Compound	System	Method	Remark	Interatomic distance from Zr to each of its 3 nearest As among the neighbours of Zr and of its original site [angstrom]	Zr–As stretching force constant for the 3 nearest As atoms among the neighbors of Zr and of its initial site [eV/Å²]	Interatomic distance from Zr to each of its 3 nearest B among the neighbours of Zr and of its original site [angstrom]	Zr–B stretching force constant for the 3 nearest B atoms among the neighbors of Zr and of its initial site [eV/Å²]	Zr–As distance (4th nearest As among the neighbors of Zr and of its original site) [angstrom]	Stretching constant k(Zr–As) for the 4th nearest As among atoms neighboring Zr or its starting site [eV/Å²]
cubic boron monoarsenide	Zr substituting for B, relaxed off-site Zr configuration, +1 charge state	HSE06	from a small supercell, whose images affect the defect strongly	2.42	16.4	2.65	2.0	2.89	2.9